LiNbO3-type O3PbZn (No. 161), mobile electrons
functional: r2SCAN + SOC
remark: The undoped crystal's own electrons and holes change the coefficient by 10 μV/K or more up to 10¹⁸ per cm³ at 300 K, up to 10¹⁹ at 600 K and up to 10¹⁹ at 900 K, and the second set's often at heavier doping and lower temperature too. Those values hang on the gap, and on giving electrons and holes the same relaxation time. r2SCAN usually makes a gap too narrow. HSE06 gives these bands a gap of 1.19 eV
highest power factor over relaxation time (300 K): 1.7 ×10¹⁰ W/(m K² s)
highest power factor over relaxation time (600 K): 4.4 ×10¹⁰ W/(m K² s)
highest power factor over relaxation time (900 K): 7.5 ×10¹⁰ W/(m K² s)

Ag2GeHgS4 (No. 121), p-type carriers
functional: r2SCAN + SOC
remark: The undoped crystal's own electrons and holes change the coefficient by 10 μV/K or more up to 10¹⁸ per cm³ at 600 K and up to 10¹⁹ at 900 K, and the second set's often at heavier doping and lower temperature too. Those values, of which some even have their sign reversed, hang on the gap, and on giving electrons and holes the same relaxation time. r2SCAN usually makes a gap too narrow. HSE06 gives these bands a gap of 1.22 eV
highest power factor over relaxation time (300 K): 20 ×10¹⁰ W/(m K² s)
highest power factor over relaxation time (600 K): 47 ×10¹⁰ W/(m K² s)
highest power factor over relaxation time (900 K): 62 ×10¹⁰ W/(m K² s)

BeSe2Zn (No. 33), mobile electrons
functional: HSE06 + SOC
highest power factor over relaxation time (300 K): 18 ×10¹⁰ W/(m K² s)
highest power factor over relaxation time (600 K): 50 ×10¹⁰ W/(m K² s)
highest power factor over relaxation time (900 K): 82 ×10¹⁰ W/(m K² s)

S4SbTl3 (No. 2), p-type carriers
functional: r2SCAN + SOC
highest power factor over relaxation time (300 K): 12 ×10¹⁰ W/(m K² s)
highest power factor over relaxation time (600 K): 20 ×10¹⁰ W/(m K² s)
highest power factor over relaxation time (900 K): 24 ×10¹⁰ W/(m K² s)

HfLaO6Ta (No. 163), p-type carriers
functional: HSE06 + SOC
highest power factor over relaxation time (300 K): 18 ×10¹⁰ W/(m K² s)
highest power factor over relaxation time (600 K): 27 ×10¹⁰ W/(m K² s)
highest power factor over relaxation time (900 K): 31 ×10¹⁰ W/(m K² s)

GaO3Y (No. 15), mobile electrons
functional: HSE06 + SOC
highest power factor over relaxation time (300 K): 2.7 ×10¹⁰ W/(m K² s)
highest power factor over relaxation time (600 K): 7.3 ×10¹⁰ W/(m K² s)
highest power factor over relaxation time (900 K): 13 ×10¹⁰ W/(m K² s)

magnesium sesquicarbide (No. 12), mobile electrons
functional: HSE06 + SOC
highest power factor over relaxation time (with a coefficient of at least 100 microvolt per K, 300 K): 10 ×10¹⁰ W/(m K² s)

Hf3O12Y4 (No. 2), mobile electrons
functional: r2SCAN + SOC
highest power factor over relaxation time (300 K): 6.5 ×10¹⁰ W/(m K² s)
highest power factor over relaxation time (600 K): 9.1 ×10¹⁰ W/(m K² s)
highest power factor over relaxation time (900 K): 10 ×10¹⁰ W/(m K² s)

AgAl5Se8 (No. 111), p-type carriers
functional: r2SCAN + SOC
highest power factor over relaxation time (300 K): 18 ×10¹⁰ W/(m K² s)
highest power factor over relaxation time (600 K): 35 ×10¹⁰ W/(m K² s)
highest power factor over relaxation time (900 K): 49 ×10¹⁰ W/(m K² s)

AsLaSrTe (No. 160), p-type carriers
functional: HSE06 + SOC
highest power factor over relaxation time (with a coefficient of at least 100 microvolt per K, 300 K): 4.4 ×10¹⁰ W/(m K² s)
highest power factor over relaxation time (with a coefficient of at least 100 microvolt per K, 900 K): 28 ×10¹⁰ W/(m K² s)

O11Sn4Sr4 (No. 6), p-type carriers
functional: r2SCAN + SOC
remark: The undoped crystal's own electrons and holes change the coefficient by 10 μV/K or more up to 10¹⁹ per cm³ at 600 K and up to 10²⁰ at 900 K, and the second set's often at heavier doping and lower temperature too. Those values, of which some even have their sign reversed, hang on the gap, and on giving electrons and holes the same relaxation time. r2SCAN usually makes a gap too narrow. HSE06 gives these bands a gap of 0.64 eV
highest power factor over relaxation time (300 K): 5.8 ×10¹⁰ W/(m K² s)
highest power factor over relaxation time (600 K): 12 ×10¹⁰ W/(m K² s)
highest power factor over relaxation time (900 K): 17 ×10¹⁰ W/(m K² s)

MgS4ScY (No. 74), mobile electrons
functional: r2SCAN + SOC
highest power factor over relaxation time (300 K): 7.2 ×10¹⁰ W/(m K² s)
highest power factor over relaxation time (600 K): 24 ×10¹⁰ W/(m K² s)
highest power factor over relaxation time (900 K): 42 ×10¹⁰ W/(m K² s)

yttrium dititanate (No. 36), p-type carriers
functional: r2SCAN + SOC
remark: The holes are so heavy that they may hop rather than move in bands, which the calculation assumes
highest power factor over relaxation time (300 K): 13 ×10¹⁰ W/(m K² s)
highest power factor over relaxation time (600 K): 13 ×10¹⁰ W/(m K² s)
highest power factor over relaxation time (900 K): 12 ×10¹⁰ W/(m K² s)

cesium hexachlorogermanate (No. 225), mobile electrons
functional: HSE06 + SOC
highest power factor over relaxation time (300 K): 3.1 ×10¹⁰ W/(m K² s)
highest power factor over relaxation time (600 K): 8.2 ×10¹⁰ W/(m K² s)
highest power factor over relaxation time (900 K): 14 ×10¹⁰ W/(m K² s)

AgFSeSn (No. 129), mobile electrons
functional: r2SCAN + SOC
remark: The undoped crystal's own electrons and holes change the coefficient by 10 μV/K or more up to 10¹⁸ per cm³ at 900 K, and the second set's often at heavier doping and lower temperature too. Those values hang on the gap, and on giving electrons and holes the same relaxation time. r2SCAN usually makes a gap too narrow. HSE06 gives these bands a gap of 1.60 eV
highest power factor over relaxation time (300 K): 35 ×10¹⁰ W/(m K² s)
highest power factor over relaxation time (600 K): 82 ×10¹⁰ W/(m K² s)
highest power factor over relaxation time (900 K): 120 ×10¹⁰ W/(m K² s)

TmAgSn (P63mc), electrons
functional: HSE
highest power factor over relaxation time (300 K): 1.5 ×10¹⁰ W/(m K² s)
highest power factor over relaxation time (600 K): 5.8 ×10¹⁰ W/(m K² s)
highest power factor over relaxation time (900 K): 12 ×10¹⁰ W/(m K² s)

CaCu6La4S10 (No. 2), p-type carriers
functional: HSE06 + SOC
highest power factor over relaxation time (300 K): 6.1 ×10¹⁰ W/(m K² s)
highest power factor over relaxation time (600 K): 16 ×10¹⁰ W/(m K² s)
highest power factor over relaxation time (900 K): 24 ×10¹⁰ W/(m K² s)

palladium nitrate (No. 14), mobile electrons
functional: r2SCAN + SOC
remark: The electrons are so heavy that they may hop rather than move in bands, which the calculation assumes
highest power factor over relaxation time (300 K): 9.6 ×10¹⁰ W/(m K² s)
highest power factor over relaxation time (600 K): 9.3 ×10¹⁰ W/(m K² s)
highest power factor over relaxation time (900 K): 7.8 ×10¹⁰ W/(m K² s)

ErAgS2 (I41md), electrons
functional: HSE
highest power factor over relaxation time (300 K): 8.9 ×10¹⁰ W/(m K² s)
highest power factor over relaxation time (600 K): 26 ×10¹⁰ W/(m K² s)
highest power factor over relaxation time (900 K): 46 ×10¹⁰ W/(m K² s)

AsBiCa2O6 (No. 36), p-type carriers
functional: r2SCAN + SOC
remark: The holes are so heavy that they may hop rather than move in bands, which the calculation assumes
highest power factor over relaxation time (300 K): 7.7 ×10¹⁰ W/(m K² s)
highest power factor over relaxation time (600 K): 10 ×10¹⁰ W/(m K² s)
highest power factor over relaxation time (900 K): 10 ×10¹⁰ W/(m K² s)

SrSnS2 (Cm), electrons
functional: r2SCAN + SOC
remark: The undoped crystal's own electrons and holes change the coefficient by 10 μV/K or more up to 10¹⁸ per cm³ at 900 K, and the second set's often at heavier doping and lower temperature too. Those values hang on the gap, and on giving electrons and holes the same relaxation time. r2SCAN usually makes a gap too narrow. HSE06 gives these bands a gap of 0.82 eV
highest power factor over relaxation time (300 K): 5.3 ×10¹⁰ W/(m K² s)
highest power factor over relaxation time (600 K): 14 ×10¹⁰ W/(m K² s)
highest power factor over relaxation time (900 K): 32 ×10¹⁰ W/(m K² s)

N2NbY (No. 194), p-type carriers
functional: r2SCAN + SOC
remark: The undoped crystal's own electrons and holes change the coefficient by 10 μV/K or more up to 10¹⁸ per cm³ at 300 K, up to 10¹⁹ at 600 K and up to 10²⁰ at 900 K, and the second set's often at heavier doping and lower temperature too. Those values, of which some even have their sign reversed, hang on the gap, and on giving electrons and holes the same relaxation time. r2SCAN usually makes a gap too narrow. HSE06 gives these bands a gap of 0.35 eV
highest power factor over relaxation time (with a coefficient of at least 100 microvolt per K, 600 K): 6.1 ×10¹⁰ W/(m K² s)
highest power factor over relaxation time (with a coefficient of at least 100 microvolt per K, 900 K): 8.8 ×10¹⁰ W/(m K² s)

NaCaAlF6 (P321), holes
functional: r2SCAN + SOC
remark: The holes are so heavy that they may hop rather than move in bands, which the calculation assumes
highest power factor over relaxation time (300 K): 2.3 ×10¹⁰ W/(m K² s)
highest power factor over relaxation time (600 K): 2.4 ×10¹⁰ W/(m K² s)
highest power factor over relaxation time (900 K): 2.6 ×10¹⁰ W/(m K² s)

O6PtSr2Te (No. 12), mobile electrons
functional: HSE06 + SOC
highest power factor over relaxation time (300 K): 17 ×10¹⁰ W/(m K² s)
highest power factor over relaxation time (600 K): 38 ×10¹⁰ W/(m K² s)
highest power factor over relaxation time (900 K): 52 ×10¹⁰ W/(m K² s)